Formula; Symmetry; System; Theory; Remark; Result
a-In-Zn-O (cation ratio In:Zn = 1:2); -; "Zn atom (bonded to 5 O; to 4 O without the defect; 2.77 Å from the defect) at interstitial H (charge -1; as H on metal; nearest metals Zn at 1.6 Å, In at 2.0 Å, Zn at 2.3 Å, Zn at 2.8 Å and In at 3.3 Å)"; r²SCAN; "such values missed their lab check; a learned potential made the glass; usually not the lowest form at this charge"; "⁶⁷Zn quadrupole coupling C_Q (eQV_zz/h) -23.5 MHz; quadrupolar asymmetry parameter ηQ 0.32"
isolated system of one neutral copper atom and one neutral hafnium atom; -; lowest-lying state found, measured from the free-atom dissociation limit; scalar-relativistic ωB97M-V; not checked against measurements; "pair potential V(r) at r = 0.35 Å 7437.5 eV; pair potential V(r) at r = 0.4 Å 4998.3 eV; pair potential V(r) at r = 0.45 Å 3477.4 eV; pair potential V(r) at r = 0.5 Å 2487.6 eV; pair potential V(r) at r = 0.6 Å 1331.0 eV; pair potential V(r) at r = 0.7 Å 721.4 eV"
prereaction complex for gas-phase formation of SiHCl2N(CH3)2 and HCl from SiHCl3 and HN(CH3)2 by protonolysis; -; multiplicity: singlet; ωB97X-D3(BJ); -; "r_H–Cl (bond formed during the reaction) 2.73 Å; Mayer bond order (MBO) of the H–Cl bond created during the reaction 0.00"
orthorhombic HfO2 (hafnium oxide); Pca21; Y atom occupying a Hf lattice site, overall spin moment 1 μB when the defect charge is 0, 0 μB when it is -1; r²SCAN; "the same atoms are lower as another defect; from an extrapolated curve; such barriers missed their lab check, and real ones can be far lower"; "hole capture barrier Eb (classical, CCD, initial charge state q = -1) 0.18 eV; Marcus-theory energy barrier to hole capture, initial charge -1 0.20 eV"
surface reaction Al(CH3)Cl_ads → Al(CH3)_ads + Cl_ads on single-crystal Mo(111); -; -; r²SCAN+rVV10//rev-vdW-DF2; this method puts whole depositions too far uphill; reaction energy at infinite separation of the adsorbed species -0.26 eV
iPrOH adsorbed on fluorinated β-Ga2O3(010), with 2.9 terminal F and 8.7 bridging F per nm²; -; 0.73 intact molecules per nm²; r²SCAN+rVV10; "the surface is metastable, as it has a lower form; a bond of the surface opens"; "shortest O-Ga bond length between adsorbate and surface 1.89 Å; shortest hydrogen bond donated by the adsorbate's O-H group, H···F distance 1.45 Å; maximum adsorption-induced O–H bond length change 0.062 Å; maximum adsorption-induced C–O bond length change 0.058 Å; maximum adsorption-induced C–H bond length change -0.011 Å"
amorphous SiO2 with 2.1 OSiMe3 and 2.1 OH per nm²; -; "O atom (in C2H4O2; bonded to C, and to Si of the surface) of reacted acetic acid (turned into C3H7O2 (with CH3 from the slab, on Si)), θ = 0.69 nm⁻²"; r²SCAN ΔSCF on r²SCAN+rVV10 geometries; "not checked against measurements; one small patch, and a learned potential made the glass; the surface is metastable, as it has a lower form; other products may be lower"; "O 1s CLS vs. C-bonded O in gas-phase AcOH -1.66 eV; O 1s binding-energy shift excluding final-state relaxation, relative to O bound to C in gaseous AcOH -0.37 eV; final-state relaxation contribution to the O 1s chemical shift from oxygen bonded to carbon in the free AcOH molecule -1.29 eV"
SF4 adsorbed on Si0.5Ge0.5(100)-(2×1), with one H on each dimer atom; -; coverage 0.82 per nm², reacted: split into SF3 (on Ge) and F (on Si), 1 S-F bond opened; rev-vdW-DF2//r²SCAN+rVV10; "not checked against measurements; one random arrangement of the alloy; other products may be lower"; reactive adsorption energy E_ads vs. gas-phase adsorbate (more negative = stronger binding) -1.80 eV
wurtzite GaN; P63mc; complex of a missing Ga atom and a Fe atom occupying a Ga lattice site, charge -3, spin 5/2, about C1 symmetry, nucleus: N with 3 Ga at 1.91 to 1.94 Å and 1 Fe at 2.03 Å, 2.03 Å from the atom with the most spin; r²SCAN on HSE06 geometries; in a test radical the isotropic part was over 25% off the all-electron value; "isotropic ¹⁴N hfcc 7.43 MHz; ¹⁴N dipolar HFCC A_dip (A∥ = A_iso + 2A_dip) 1.07 MHz"
reaction Rh(acac)* + H* → Rh* + Hacac* on Rh(111); -; Hacac: acetylacetone (enol), acac: acetylacetonate; harmonic transition-state theory on RPBE//rev-vdW-DF2; "the saddle is only one stage's, and another may be higher; DFT didn't follow the whole path"; "log10 k_fwd (s⁻¹ per site, unit coverages) at 200 °C -1.1; log10 k_fwd (s⁻¹ per site, unit coverages) at 300 °C 1.3; log10 k_fwd (s⁻¹ per site, unit coverages) at 400 °C 3.0; log10 of the site-normalized backward rate constant in s⁻¹ at unit coverages, 300 °C 8.8"
gaseous Ir(SiH3)(CO)4⁻; -; doublet, anion of: tetracarbonyl(silyl)iridium; ωB97X-D3(BJ); -; "Ir partial atomic charge (Hirshfeld) -0.07 e; net charge on the silyl ligand from Hirshfeld analysis -0.23 e; lowest CO ligand charge (Hirshfeld) -0.31 e; highest net charge on an individual carbonyl ligand from Hirshfeld population analysis -0.12 e; Hirshfeld spin on Ir 0.16; spin population on the SiH3 fragment from Hirshfeld analysis 0.07"
the reaction RuCl4* + B* → RuCl3* + BCl* on Ru(0001); -; -; rev-vdW-DF2; this method puts whole depositions too far uphill; reaction energy at infinite separation of the adsorbed species 0.29 eV
a-Si3N4 with an areal density of 4.3 per nm² for NH2 and 4.3 per nm² for NH; -; "reaction [C2H3O2]* + Ru(dmbd)(CO)3 → [C2H3O2]Ru(dmbd)(CO)2* + CO (Ru(dmbd)(CO)3 = tricarbonyl(2,3-dimethylbutadiene)ruthenium) at a full inhibitor layer of acetic acid (bound by AcOH + NH2* → C2H3O2* + NH3; 4.3 per nm²), 1.16 nm² surface unit cell"; HSE06-D3(BJ)//r²SCAN+rVV10; "not checked against measurements; from a constrained structure, not a true saddle; its edge-sharing tetrahedra may be unusually reactive; one patch of a glass that a learned potential made; the slab has a lower form; the true top may be higher"; "apparent activation energy relative to the separated reactants 1.29 eV; reaction barrier from the adsorbed state 2.00 eV"
adsorbate-free Ir(111); -; "Cl atom (in Cl3OW; bonded to W, and to Ir of the surface; Cl-W 2.48 Å, Cl-surface Ir 2.43 Å) of reacted WOCl4 (split into Cl3OW (on Ir) and Cl (on Ir)), θ = 0.98 nm⁻²"; r²SCAN+rVV10; other products may be lower; height above the topmost non-hydrogen atom of the adsorbate-free surface 2.5 Å
O_i at the Σ5 (310)[001] STGB in RuAl (CsCl type); -; with 1.18 solute atoms per square nanometre; LAK + Landauer transport; the same calculation in r2SCAN missed its lab check on pure metals' clean boundaries; "solute-induced increase in specific grain boundary resistance 0.4 fΩ m²; resistance-area product 2.95 fΩ m²; 1 − T̄ (T̄ = mean electron transmission probability) 79.4 %; area-normalized Landauer conductance 0.2686 ×10¹⁵ S/m²"
near-interfacial V_O in an amorphous Al2O3/SiO2 bilayer, both layers amorphous; -; z = 5.9 Å into a-SiO2 (z = 0 at interface 1), bonding neighbors: 2 Si; HSE; "one site in one model; not converged with the cell's size; this method missed its lab check"; "+1/0 CTL referenced to the VBM of amorphous SiO2 2.96 eV; conduction band minimum of amorphous SiO2 minus the (+1/0) charge transition level 4.51 eV"
gaseous POF3⁻; -; doublet, anion of: phosphoryl fluoride; ωB97X-D3(BJ); -; "R_P–O 1.482 Å; minimum P–F distance between central atom and ligand 1.613 Å; largest P–F separation between centre and ligand 1.710 Å; min ∠F-P-F 89 degrees; largest ∠F–P–F 149 degrees; smallest F–P–O valence angle 105 degrees"
interstitial O in non-crystalline Ga-Zn oxide of metal ratio Ga:Zn = 5:1; -; at a site where it rests at charge 0 as a peroxide ion, with O bonded to Ga at 1.87 Å, and O bonded to Ga at 1.87 Å, Ga at 2.11 Å, Fermi level at the conduction band minimum, against ½O2; HISS; "a learned potential made the glass; not checked against measurements, and a related check on crystals missed; one site in one model"; formation energy in charge state 0 1.18 eV
TiZn16; Cmcm; -; rev-vdW-DF2; -; "phonon cutoff frequency ν_max, excluding LO–TO splitting 242 cm-1; phonon zero-point energy 0.024 eV/atom; vibrational contribution to the molar entropy at 298 K, per mole of formula units 690.9 J/(mol K)"
amorphous In-Ga-Zn-O (In:Ga:Zn = 2:1:2); -; Ga atom (bonded to 5 O at 1.91 to 2.09 Å), non-defective cell, melt-quench realization 1; r²SCAN; "such values missed their lab check; a learned potential made the glass"; "⁷¹Ga C_Q -15.6 MHz; quadrupolar asymmetry parameter ηQ 0.34"
orthorhombic intermetallic LaAu; Cmcm; geometry optimized at the r²SCAN level, axis convention a < c < b; r²SCAN; -; Fermi velocity averaged over the Fermi surface 5.69 ×10⁵ m/s
Mo(CO)5 adspecies on the Si termination of Mo3Si(110); -; -; rev-vdW-DF2; a bond is so stretched that an adsorbate may be little more than its pieces; "minimum adsorbate–surface Mo–Si distance 2.66 Å; shortest adsorbate-surface Mo-Mo bond length 2.81 Å; minimum adsorbate–surface C–Si distance 2.06 Å; minimum adsorbate–surface C–Mo distance 2.04 Å; minimum adsorbate–surface O–Mo distance 2.13 Å; longest Mo-C bond length in the adsorbate 2.14 Å"
InGaZnO4; P2/m; vacancy of Ga next to a vacancy of O, with its cations ordered, on the O site with 2 Ga + 2 Zn neighbours at a mean 1.99 Å, net spin 2 μB at charge +1 and 1 μB at charge 0; r²SCAN; "one charge is never the lowest (negative U); such barriers missed their lab check, and real ones can be far lower"; "classical electron capture barrier at charge +1 from the configuration coordinate diagram 0.79 eV; activation barrier for capture of an electron at charge +1, Marcus model 1.04 eV; hole capture barrier Eb (classical, CCD, initial charge state q = 0) 0.05 eV; Marcus-theory energy barrier to hole capture, initial charge 0 0.05 eV"
adsorbed GaCl3 on hydroxylated alpha-Al2O3(0001), 15.3 bridging OH/nm²; -; 0.73 intact molecules per nm²; HSE06-D3//r²SCAN+rVV10; "not checked against measurements; counts from the monomer, though the vapour can be largely dimers"; ΔE_ads (negative means binding) -2.26 eV